IrAl (space group P3m1, #156) was studied in DFT-PBEsol, where its ρ(300 K) equals 22.1 μΩ·cm.
TaNbSi2P2 (space group P4mm) was studied in DFT (r2SCAN), where its ρ(300 K) equals 49.2 μΩ·cm.